| crystal | system | functional | remark | result |
|---|---|---|---|---|
| m-Hf0.5Zr0.5O2 (011) slab in vacuum (P21/c, 8 cation layers) | Hf and Zr in alternate planes, with 1 × (3 O replaced by 2 N) on each face per 38 Å² cell | one-shot HSE06 on r²SCAN+rVV10 orbitals and geometries | this method missed its lab check; the k-mesh can miss a band edge | ionisation energy (from the bulk band edge, face with the higher vacuum level) 6.09 eV; ionisation energy (from the bulk band edge, face with the lower vacuum level) 6.05 eV |
| a free-standing (110) film of 10 cation layers cut from zinc blende (F-43m) ZnO | indexed on a 4.5 × 4.5 × 4.5 Å cell, 2×2 cell, with 3 H2O taken up on each face per 58 Å² cell | one-shot HSE06 on r²SCAN+rVV10 orbitals and geometries | this method missed its lab check; sensitive to the arrangement of H; the k-mesh can miss a band edge | ionisation energy (from the bulk band edge, mean of both faces) 5.85 eV |
| m-ZrO2 (001) slab in vacuum (P21/c, 6 cation layers) | 2×1 cell, bare, doped with 2 Al for Zr and 1 O vacancy per 54 Å² cell, dopants in the middle layers | r²SCAN+rVV10 | not checked against measurements; the doped film is only metastable; the k-mesh can miss a band edge | ionisation energy (mean of both faces) 8.21 eV; electron affinity (mean of both faces) 3.91 eV; calculated band gap (counting any surface states) 4.3 eV |
| free-standing ZrO2 slab (parent phase: non-polar orthorhombic Pbcn, orientation: (111), cation layers: 5) | indexed on a 5.0 × 5.6 × 5.2 Å cell, with 1 HF taken up on each face per 48 Å² cell | r²SCAN+rVV10 | the same calculation in HSE06 missed its lab check; the Pbcn crystal isn't quite a minimum; it may have no barrier to the lower form; sensitive to the arrangement of H; only metastable; the k-mesh can miss a band edge | ionisation energy (from the bulk band edge, face with the higher vacuum level) 7.86 eV; ionisation energy (from the bulk band edge, face with the lower vacuum level) 7.30 eV |